Simulation summary

| Crystal | Space group | Case | Functional | Remark | Result | experimental value |
|---|---|---|---|---|---|---|
| VAlTe4 | - | nanosheet | PBEsol | not the ground state | a 3.316 Å; lattice parameter b 6.967 Å; average distance from each atom to its closest neighbor 2.710 Å; thickness d from the bottommost to the topmost atom 3.506 Å; min. V–1NN distance 2.672 Å; distance from V to its farthest first-shell neighbor 2.737 Å | - |
| Hg2AsI | R3m | +0.8% biaxial strain in the (0001) plane | PBEsol | - | a 4.537 Å; length of lattice vector c 22.75 Å; ρ 7.406 g/cm³; average distance from each atom to its closest neighbor 2.682 Å; min. As–1NN distance 2.531 Å; distance from As to its farthest first-shell neighbor 2.622 Å | - |
| LaAs2AlO6 | R3, No. 146 | P = 7.5 GPa | PBEsol | - | a 5.621 Å; length of lattice vector c 13.14 Å; ρ 5.703 g/cm³; average distance from each atom to its closest neighbor 1.917 Å; average As-site bond length (first coordination sphere) 2.056 Å | - |
| Mg6S3Te2Se | P31m, No. 157 | biaxially strained by +1% in the (0001) plane | PBE | - | a 7.460 Å; length of lattice vector c 6.833 Å; ρ 2.906 g/cm³; average distance from each atom to its closest neighbor 2.543 Å; min. Te–1NN distance 2.753 Å; distance from Te to its farthest first-shell neighbor 2.828 Å | - |
| HfIn2SiO7 | Cm, No. 8 | - | PBEsol | - | a 6.597 Å; lattice parameter b 8.814 Å; length of lattice vector c 5.211 Å; ρ 6.120 g/cm³; average distance from each atom to its closest neighbor 1.832 Å; conventional unit-cell parameter β 101.0 deg | - |
| TaAlBa2Se6 | P4/mmm, No. 123 | P = 3 GPa | PBE | - | a 5.038 Å; length of lattice vector c 10.09 Å; ρ 6.200 g/cm³; average distance from each atom to its closest neighbor 2.702 Å; min. Ba–1NN distance 3.432 Å; distance from Ba to its farthest first-shell neighbor 3.703 Å | - |
| PtIrMoW | Pmm2, No. 25 | uniaxial [001] strain of +2% | r2SCAN | - | a 2.745 Å; lattice parameter b 4.446 Å; length of lattice vector c 4.978 Å; ρ 18.23 g/cm³; average distance from each atom to its closest neighbor 2.735 Å; min. Mo–1NN distance 2.729 Å | - |
| Al5Ir | R-3c, No. 167 | biaxially strained by -0.8% in the (0001) plane | PBEsol | - | a 4.634 Å; length of lattice vector c 28.68 Å; ρ 6.111 g/cm³; average distance from each atom to its closest neighbor 2.663 Å; min. Ir–1NN distance 2.678 Å; distance from Ir to its farthest first-shell neighbor 2.837 Å | - |
| GeSi2O6 | C222, No. 21 | biaxially strained by +1% in the (100) plane | PBEsol | - | a 5.121 Å; lattice parameter b 9.175 Å; length of lattice vector c 5.752 Å; ρ 2.763 g/cm³; average distance from each atom to its closest neighbor 1.643 Å; strain along the (100) plane normal -0.993 % | - |
| GeSn5N8 | F-43m, No. 216 | - | r2SCAN | - | a 8.918 Å; ρ 7.289 g/cm³; average distance from each atom to its closest neighbor 2.056 Å; min. Ge–1NN distance 1.969 Å; distance from Ge to its farthest first-shell neighbor 1.969 Å | - |
| HfSn2S6 | P-3m1, No. 164 | biaxially strained by -3% in the (0001) plane | r2SCAN+D3(BJ) | - | a 3.536 Å; length of lattice vector c 18.06 Å; ρ 5.165 g/cm³; average distance from each atom to its closest neighbor 2.529 Å; min. Hf–1NN distance 2.516 Å; distance from Hf to its farthest first-shell neighbor 2.516 Å | - |
| Sb2Te3 | R-3m, No. 166 | biaxially strained by +2% in the (0001) plane | PBE+D3(BJ) | - | a 4.357 Å; length of lattice vector c 29.23 Å; ρ 6.493 g/cm³; average distance from each atom to its closest neighbor 3.054 Å; min. Sb–1NN distance 3.025 Å; distance from Sb to its farthest first-shell neighbor 3.166 Å | unstrained Sb2Te3 (R-3m): density = 6.5 g/cm³ (300 K); unstrained Sb2Te3 (tetradymite type, R-3m): a = 4.25, c = 30.4 Å (hexagonal axes) |
| Mo2Se3Te | P3m1, No. 156 | biaxially strained by +0.5% in the (0001) plane | PBE+D3(BJ) | - | a 3.348 Å; length of lattice vector c 12.94 Å; ρ 7.358 g/cm³; average distance from each atom to its closest neighbor 2.566 Å; min. Se–1NN distance 2.531 Å; distance from Se to its farthest first-shell neighbor 2.544 Å | - |
| IrCo3 | Pmm2, No. 25 | biaxially strained by +3% in the (001) plane | PBE | - | a 2.688 Å; lattice parameter b 4.247 Å; length of lattice vector c 4.338 Å; ρ 12.37 g/cm³; average distance from each atom to its closest neighbor 2.531 Å; min. Co–1NN distance 2.513 Å | - |
| RuSTe | Cm | -2% biaxial strain in the (001) plane | PBEsol | - | a 18.25 Å; lattice parameter b 3.633 Å; length of lattice vector c 5.245 Å; ρ 7.470 g/cm³; average distance from each atom to its closest neighbor 2.386 Å; min. Te–1NN distance 2.531 Å | - |
| GaInSe3 | Cm, No. 8 | - | LDA | - | a 16.27 Å; lattice parameter b 3.904 Å; length of lattice vector c 7.606 Å; ρ 5.931 g/cm³; average distance from each atom to its closest neighbor 2.515 Å; conventional unit-cell parameter β 102.3 deg | - |